Calculated properties

## monoclinic HfO2, Hf-site Mn, overall spin moment 4 μB when the defect charge is -1, 5 μB when it is -2
DFT-r2SCAN results
mass-weighted displacement ΔQ between the charge states (-1/-2): 2.72 amu^½ Å
largest displacement of an atom between the charge states (-1/-2): 0.24 Å

## beta-Si3N4, Si-site Mg, overall spin moment 2 μB when the defect charge is 0, 1 μB when it is -1
DFT-HSE06 results
mass-weighted displacement ΔQ between the charge states (0/-1): 1.05 amu^½ Å
largest displacement of an atom between the charge states (0/-1): 0.09 Å

## diamond cubic Si in Fd-3m, defect pair of interstitial Fe and interstitial H, total spin moment of 2 μB in the +1 charge state and 3 μB in the 0 charge state, with a metastable structure in the +1 charge state
DFT-r2SCAN results
remark: the spin is unsure
mass-weighted displacement ΔQ between the charge states (+1/0): 1.01 amu^½ Å
largest displacement of an atom between the charge states (+1/0): 0.11 Å

## 4H-SiC, Si-site Pt, hexagonal Si site, spin moment 1 μB in charge state +1 and 2 μB in charge state 0
DD-r²SCAN results
remark: the spin is unsure
mass-weighted displacement ΔQ between the charge states (+1/0): 0.79 amu^½ Å
largest displacement of an atom between the charge states (+1/0): 0.08 Å

## alpha-quartz SiO2 in P3221, defect pair of an O vacancy and a Si vacancy, overall spin moment 1 μB when the defect charge is +1, 0 μB when it is 0
DD-r²SCAN results
remark: one charge is never the lowest (negative U)
mass-weighted displacement ΔQ between the charge states (+1/0): 3.52 amu^½ Å
largest displacement of an atom between the charge states (+1/0): 0.25 Å